Simulation summary

| Formula | Space group | Case | Method | Result |
|---|---|---|---|---|
| LaIrSb(10-10) | P-62m, no. 189 | t_film = 12.9 Å | r2SCAN | average DOS within approximately ±0.2 eV of the Fermi level 0.449 states/eV per atom |
| LaInAl(11-20) | P-6m2, no. 187 | t_film = 11.9 Å | PBEsol | mean NN distance 2.956 Å; z_max − z_min of the slab's atomic positions 9.924 Å; shortest nearest-neighbor distance 2.753 Å |
| HfWSi | Pnma, no. 62 | substitutional Zn on the W site (Zn_W), 1/8 substitution | SevenNet-l3i5 (machine-learned potential) | substitution energy E_sub 0.40 eV |
| LaNb2Al4(100) | I4/mmm, no. 139 | t_film = 3.5 Å | r²SCAN+SOC | work function 4.38 eV |